Simulation summary

(110)-oriented Fe₈Ni surface (I4/mmm), slab thickness = 11.9 Å / DFT-PBEsol / magnetic moment: 2.28 μB/atom
(110)-oriented Pd₅Ni surface (P4/mmm), slab thickness = 7.7 Å / DFT-r2SCAN / magnetic moment: 0.43 μB/atom